Calculated properties

Calculations on Cs2Hg3PbBi4 (space group P4mm) with r2SCAN+rVV10 yield an atomic volume of 34.6 A^3/atom.
With DFT-r2SCAN, we obtain for orthorhombic Ga2GeS5 (space group Imm2, #44) (temperature: 300) a four-phonon scattering fraction for heat-carrying modes at 300 K from the Boltzmann transport equation with r2SCAN of 12 % and a phonon mean-free-path at a normalised accumulated thermal conductivity of 0.5 at 300 K (Peierls–Boltzmann equation, r²SCAN) of 53.7 nm.
Calculations on rhombohedral Li7Ba2Au (space group R3m, #160) (element: Ba) with a learned potential, harmonic, on a structure that the potential relaxed and DFT didn't yield a minimum optical mode frequency at Γ from a machine-learning force field (MLFF, imaginary modes negative) of 24 cm^-1, a ML-potential frequency of the top Gamma-point phonon excluding the LO shift of 354 cm^-1, a MLIP-predicted frequency of the softest cell-doubling mode (negative for an unstable mode) of 13 cm^-1, a largest imaginary phonon frequency from a machine-learning potential (given as negative, 0 if none) of 0 cm^-1, a highest phonon frequency from a machine-learned interatomic potential of 359 cm^-1 and an average phonon frequency from a machine-learning interatomic potential of 180 cm^-1.
Calculations on orthorhombic HfGeTe4 (space group Pmn21, #31) with DFT-HSE06 yield a calculated smallest direct gap of 1.09 eV.
With r2SCAN+rVV10, we obtain for tetragonal GeP2 (space group P-421m, #113) an electron effective mass m* of 0.31 m0.
With crystal optics for second-harmonic generation (r2SCAN's bands, shifted to HSE06's gap), we obtain for tetragonal PbTiO3 (space group P4mm) (wavelength: 1064) a double refraction for 1064 nm light of 0.058 and a short-wavelength phase-matching limit of the SHG output of 632 nm.
With DFT-r2SCAN, we obtain for YNi2ScO6 (space group R3) an atomic volume of 10.4 A^3/atom.
With DFT-HSE06, we obtain for triclinic K2(ClF4)(HF2) (space group P-1, #2) an atomic volume of 17.7 A^3/atom.
With r2SCAN+rVV10, we obtain for tetragonal CaAl2Te4 (space group P4/nbm, #125) a volumetric mass density of 4.57 g/cm^3, an energy relative to competing phases of 9 meV atom⁻¹ and an E_coh of 3.72 eV atom⁻¹.
With DFT-r2SCAN, we obtain for rhombohedral Ti2CN (space group R-3m, #166) a volumetric mass density of 5.13 g/cm^3, an energy relative to competing phases of 3 meV atom⁻¹ and a total density of states (TDOS) at EF of 0.33 per eV per atom.
With PBEsol against the same mixture, we obtain for rhombohedral Pd2Cu2Zn3Sn (space group R-3m, #166) (compare: mixture) a formation energy with respect to competing phases (PBEsol) of 58 meV atom⁻¹.
With r2SCAN+rVV10, we obtain for rhombohedral In2Pb4Sn (space group R-3m, #166) an atomic volume of 28.7 A^3/atom.
Calculations on trigonal Na4ZnUO6 (space group P3112, #151) with DFT-r2SCAN yield a volumetric mass density of 5.56 g/cm^3, an energy relative to competing phases of 42 meV atom⁻¹ and an E_coh of 4.70 eV atom⁻¹.
Measurements on LiGaSe2 (Pna21) find a band gap of 3.34 eV (single crystal, 298 K). With HSE06+D3, we obtain for tetragonal LiGaSe2 (space group I4/mcm, #140) a calculated VBM–CBM gap of 2.41 eV.
With DFT-r2SCAN, we obtain for Li3Pd2Pt (space group R-3c) a magnetic moment per atom of 0.00 μ_B/atom.
Calculations on rhombohedral La(HCO2)3 (space group R3m, #160) with r2SCAN+rVV10 yield a magnetic moment per atom of 0.00 μ_B/atom.
Calculations on Sr3H4S5 (space group P-3m1) with DFT-HSE06 yield a calculated smallest direct gap of 4.54 eV.
Measurements on HgBr (I4/mmm) find a formation enthalpy of -206.7 kJ/mol for Hg2Br2 (298 K). Calculations on tetragonal HgBr (space group I4/mmm, #139) with r2SCAN+D4 yield a heat of formation of -0.51 eV atom⁻¹.
With DFT-r2SCAN, we obtain for MoP2 (space group C2/m) a volumetric mass density of 5.97 g/cm^3, an energy relative to competing phases of 35 meV atom⁻¹, an E_coh of 4.66 eV atom⁻¹ and a total density of states (TDOS) at EF of 0.22 per eV per atom.
With DFT-r2SCAN, we obtain for monoclinic BaPbF6 (space group C2/m, #12) an orientation-averaged dn/dp of 17.17 10⁻³ per GPa, a maximum stress-optic constant C of 22.75 per TPa, a max. AOFM for longitudinal acoustic waves of 25.68 10⁻¹⁵ s³/kg and a maximum n⁷p²/(ρv) for Brillouin scattering of 189.2 10⁻⁹ m² s/kg.
As measured, Rb3Sb2Br9 (P-3m1) has an optical gap of 2.48 eV. Calculations on trigonal Rb3Sb2Br9 (space group P-3m1, #164) with r2SCAN+rVV10 yield a calculated VBM–CBM gap of 1.97 eV.
Calculations on tetragonal MgFe2B2 (space group I4/mmm, #139) with DFT-PBEsol yield a calculated VBM–CBM gap of 0.00 eV.
With r2SCAN+rVV10, we obtain for trigonal AgTi2Si2N5 (space group P-3m1, #164) a heat of formation of -1.31 eV atom⁻¹.
Calculations on orthorhombic BaY2Se4 (space group Pnma, #62) with r2SCAN, of the electrons alone, at long wavelengths yield a linear birefringence of 0.072 and a refr. index of 2.485.